First-principles data

At the r2SCAN+rVV10 level, an unsupported 5-cation-layer (111) slab cleaved from ferroelectric o-HfO2 (Pca21) (polar c axis, optimized in-plane lattice constants, as-cut surface areas used, unpassivated) (remark: not checked against measurements) shows an average bond length d_avg of O coordinated to 2 metal atoms at the surface with positive polarization charge of 2.01 Å, an average Bader charge of O_2c on the P+ surface of -1.29 e, an average bond length d_avg of O coordinated to 3 metal atoms at the surface with positive polarization charge of 2.15 Å, an average Bader charge of O_3c on the P+ surface of -1.34 e, an average bond length d_avg of O coordinated to 4 metal atoms at the surface with positive polarization charge of 2.16 Å and an average Bader charge of O_4c on the P+ surface of -1.34 e.